BLYP run on tetragonal Co3Ni3Cd2N2 (cobalt nickel cadmium nitride) (space group No. 115) (remark: doubtful: it includes the strain energy of another functional's geometry) finished: energy relative to the Pmmm ordering = 2.007 meV atom⁻¹
LDA run on Y3Sc2InN6 (space group Cm), -2.25% biaxial strain in the (010) plane, other dimensions held finished: calculated VBM–CBM gap = 0.45 eV
PBE+D3(BJ) run on monoclinic ordered SnMoS1.5Te2.5 (space group No. 6) finished: mean atomic volume = 24.7 A^3/atom
PET-OMAD-S (machine-learned potential) run on tetragonal calcium pernitride (space group No. 139) finished: mean atomic volume = 12.4 A^3/atom
PBE run on orthorhombic TaNbWC3 (tantalum niobium tungsten carbide) (space group No. 44) finished: DOS near E_F (about ±0.2 eV) = 0.397 states/eV per atom, free-carrier plasma energy averaged over all directions = 6.842 eV, product of resistivity and electron mean free path, averaged over directions = 7.754 10⁻¹⁶ Ω m²
rev-vdW-DF2 run on tetragonal ZrNbN2 (zirconium niobium nitride) (space group No. 123), +2% uniaxial strain along [001], other dimensions held finished: DOS near E_F (about ±0.2 eV) = 0.449 states/eV per atom, strain energy = 7.605 meV atom⁻¹, uniaxial stress σ (positive in tension) = 10.85 GPa
r2SCAN+rVV10 run on Ru3Pt (space group Pmm2) finished: E_form = 0.05 eV per atom
PBEsol run on rhombohedral Bi2RuFeO6 (bismuth ruthenium iron oxide) (space group No. 146), +2% biaxial strain in the (0001) plane finished: out-of-plane strain normal to (0001) = -3.330 %